Calculated properties

| compound | space group | theory | remark | energy of mixing from Ca2SiO4 and Ca2TiO4 in the I4/mmm structure [meV/atom] |
|---|---|---|---|---|
| Ca4TiSiO8 | Cmmm | MS2 | doubtful: it includes the strain energy of another functional's geometry | -22.42 |